Task: estimate the r2SCAN result for Sc2NiRh [Fm-3m, cubic].
Answer: net magnetic moment 0.0 μB/atom

Task: estimate the r2SCAN result for KBa2ScTe4 [Cmmm, orthorhombic].
Answer: volume 39 Å³/atom

Q: What does r2SCAN give for LaNiSn [Pnma]?
A: The density is 7.81 g/cm³, the cohesive energy is 4.60 eV/atom and the states at Fermi level is 0.68 per eV per atom.

Task: estimate the r²SCAN+rVV10 result for Sn2Mo3O8 [Cm, monoclinic].
Answer: volume 15 Å³/atom

Task: estimate the r2SCAN result for Ca2MoRu3B4 [P2/m, monoclinic].
Answer: net magnetic moment 0.0 μB/atom

Q: What does r2SCAN give for W2Co3Be [Cmcm, orthorhombic]?
A: The density is 13.02 g/cm³, the cohesive energy is 5.68 eV/atom and the states at Fermi level is 0.861 per eV per atom.

Task: estimate the HSE06 result for CsPrPt2 [R-3m, rhombohedral] (remark: 4f levels left out).
Answer: theoretical band gap 0.3 eV

Q: What does r²SCAN+U+rVV10 give for Tl2CoPdCl6 [P4/mmm]?
A: The largest atomic moment is 2.60 μB, the magnetisation is 0.00 T and the lead of parallel spins over the best other order is -90 meV per magnetic atom.

Q: What does r²SCANh give for ordered Hf0.75Ti0.25O2 [P1, triclinic]?
A: The formation energy is -3.7 eV/atom.

Task: estimate the r2SCAN result for Be11C4N2 [C2/m, monoclinic].
Answer: volume 7 Å³/atom

Q: What does PBE give for V3ReB4 [Pmm2]?
A: The theoretical band gap is 0.0 eV.

Q: What does r²SCAN+U give for RbMo3F6 [C2/m, monoclinic]?
A: The volume is 20 Å³/atom.

Task: estimate the r2SCAN result for RbAcHgTe3 [Cmcm, orthorhombic].
Answer: volume 40 Å³/atom

Task: estimate the r2SCAN result for Ta2H [C2/m, monoclinic].
Answer: density 15.84 g/cm³, energy above competing phases 69 meV/atom, cohesive energy 6.20 eV/atom and states at Fermi level 0.49 per eV per atom

Q: What does r2SCAN give for Cu5Mn4F18 [P21/c]?
A: The theoretical band gap is 0.3 eV.

Q: What does HSE06 give for Mn2ScSbO6 [R3]?
A: The theoretical band gap is 3.4 eV.